Simulation summary

YPd6Sb4 (P-6m2), neutral point defect Xe_{i}, 33-atom supercell, referenced to the pure elements / PET-MAD-S 1.6 (machine-learned potential) / formation energy 5.8 eV
MgLaAu2Zn2 (P-3m1), (10-10) surface, 15.5 Å film / r2SCAN / surface energy 1.2 J/m2
Cd5Se3Te2 (Imm2) / LMBJ / electron effective mass 0.16 m_e
W2Pt4Ni3 (C2/m), (001) slab, film 15.1 angstroms in thickness / PBEsol / calculated band gap 0.0 eV